Computed values

According to r²SCAN+rVV10, a (10-14) slab of AgBi3 [#166] has a work function of 4.16 eV. According to DFT-r2SCAN, a (013) slab of BFeW [#62] has a work function of 4.71 eV. According to DFT-r2SCAN, a (010) slab of Nb2Pd [#69] has a work function of 4.19 eV. According to DFT-r2SCAN, a (10-12) slab of N2SnTi3 [#194] has a work function of 3.50 eV. At the DFT-r2SCAN level, the (01-18) surface of Y2Zr2N3 [R-3m] shows a work function of 2.69 eV. According to DFT-r2SCAN, the (011) surface of Co4Ir5 [Immm] has a work function of 5.21 eV. According to DFT-r2SCAN, a (51-1) slab of Ag2RuSc8 [#12] has a work function of 3.55 eV. According to r²SCAN+rVV10, the (001) surface of Sr2Sc2Sn2O [I4/mmm] has a work function of 2.45 eV. At the DFT-r2SCAN level, a (11-28) slab of As2Dy2Ni [#194] (no spin) shows a work function of 3.55 eV. According to DFT-r2SCAN, the (331) surface of Hf2MoIr [Fm-3m] has a work function of 4.02 eV. At the DFT-r2SCAN level, a (100) slab of In5O8Sr [#216] shows a work function of 4.02 eV. At the DFT-r2SCAN level, a (110) slab of AlGeNd [#109] shows a work function of 3.82 eV. At the DFT-r2SCAN level, a (221) slab of A15 AsV3 [#223] shows a work function of 3.96 eV. According to DFT-r2SCAN, the (112) surface of BaCu2Sb2 [P4/nmm] has a work function of 3.79 eV. According to DFT-r2SCAN, a (30-32) slab of Fe2P-type GePd2 has a work function of 4.65 eV. At the DFT-r2SCAN level, a (010) slab of MnRhSb6 [#12] shows a work function of 4.69 eV. According to DFT-r2SCAN, the (150) surface of La2Pt4Al3 [Cmce] has a work function of 3.32 eV. At the DFT-r2SCAN level, a (001) slab of GeScTa [#129] shows a work function of 2.60 eV. According to DFT-r2SCAN, a (210) slab of gupeiite (triiron silicide) has a work function of 4.34 eV. At the r²SCAN+rVV10 level, the (10-10) surface of Sc3Hf2Sb3 [P63/mcm] shows a work function of 4.19 eV. According to DFT-r2SCAN, the (152) surface of V5C2 [C2/m] has a work function of 3.45 eV. According to r²SCAN+rVV10, a (101) slab of LaOSn [#129] has a work function of 3.34 eV. At the DFT-r2SCAN level, the (001) surface of MgTaN2 [I41/amd] shows a work function of 2.63 eV. At the DFT-r2SCAN level, the (101) surface of BaZn [Pnma] shows a work function of 2.01 eV.